According to DFT-PBEsol, Ti substituting for Si at the Σ9 (221)[1-10] symmetric tilt grain boundary in fluorite CoSi2 (one solute atom per 1.27 nm²) (remark: not checked against measurements; the solute relaxes over 1 Å off that site) has an energy of the solute at its most stable segregation site minus that on a substitutional site in bulk CoSi2 of -1.39 eV.